Simulation summary

Task: estimate the HSE06 hybrid DFT result for the (001) surface of Mn2Co (space group I41/amd) (5.2 Å film) (remark: not the ground state).
Answer: net magnetic moment 3.27 μB/atom

Task: estimate the r2SCAN meta-GGA result for neutral manganese on the magnesium site in a sheet of Mg2MnCl6 (27 atoms/cell).
Answer: electron affinity 3.77 eV

Q: What does DFT (PBEsol) give for ZrTi5C6 (space group C2/m, No. 12)?
A: The volume is 10.4 Å³/atom.

Q: What does HSE06 hybrid DFT give for Y2VIrRh2 (space group C2/m)?
A: The calculated band gap is 0.00 eV.

Task: estimate the HSE06+D3 result for a sheet of TeP2O6F2 (space group P-3, No. 147) (layer count 1).
Answer: cleavage energy 0.16 J/m2

Task: estimate the r2SCAN meta-GGA result for the neutral ruthenium self-interstitial in RuTlTeO6 (space group P312, No. 149) (27-site supercell, all Δμ = 0 relative to the elemental phases) (remark: doubtful: it includes the strain energy of another functional's geometry).
Answer: formation energy 1.53 eV

Q: What does DFT (PBEsol) give for a neutral nickel vacancy (next to 5 Si and 3 Ti) in Ti2CoNi2Si4 (space group P3m1, No. 156) (36 atoms/cell)?
A: The density of states within about 0.4 eV of the Fermi level is 0.379 states/eV per atom.

Task: estimate the DFT (PBEsol) result for a neutral Co-on-Sc antisite in ScHfIrCo (space group F-43m) (32-atom cell, from the pure elements).
Answer: formation energy 2.16 eV